DFT results

1. Ti3SiCN (P-3m1, No. 164), neutral interstitial B atom (B_{i}), 48-atom host supercell: r2SCAN meta-GGA largest shift of a host atom 0.254 Å
2. Hf4InTe8 (R-3m), neutral Te interstitial, 52-atom cell: r2SCAN meta-GGA largest shift of a host atom 0.643 Å
3. Ca2HgBr6 (C2/m, No. 12), neutral interstitial Hg (Hg_{i}), 27-atom host supercell: r2SCAN+D3(BJ) largest shift of a host atom 0.851 Å
4. Ga4BNP4 (Cm), neutral Ga interstitial, 30-atom cell: r2SCAN meta-GGA largest shift of a host atom 1.428 Å
5. SrAs (P-6m2, No. 187), neutral interstitial He atom (He_{i}), 32-atom host supercell: r2SCAN meta-GGA largest shift of a host atom 0.022 Å
6. RbSiH3 (P21/m, No. 11), neutral interstitial Rb (Rb_{i}), 30-atom host supercell: r2SCAN meta-GGA largest shift of a host atom 1.004 Å
7. Ga2Al5P4As3 (P1, No. 1), neutral interstitial H atom (H_{i}), 28-atom host supercell: DFT (PBEsol) largest shift of a host atom 0.491 Å
8. MgAu6In (P-6m2, No. 187), neutral interstitial O atom (O_{i}), 24-atom host supercell: r2SCAN meta-GGA largest shift of a host atom 0.409 Å
9. Au5In8Sb2 (Cm, No. 8), neutral vacancy on the In sublattice (VIn) (site 4 of 8), 45-atom host supercell: r2SCAN meta-GGA largest shift of a host atom 0.184 Å
10. Sc3Ag4Ge2 (P31m), neutral N interstitial, 27-atom cell: r2SCAN meta-GGA largest shift of a host atom 0.208 Å
11. Mg5Ag6Al (C2/m), neutral Mg vacancy (site 1 of 3), 24-atom cell: r2SCAN meta-GGA largest shift of a host atom 0.312 Å
12. SrAg3Ga (I4mm, No. 107), neutral interstitial Ga (Ga_{i}), 25-atom host supercell: r2SCAN meta-GGA largest shift of a host atom 2.472 Å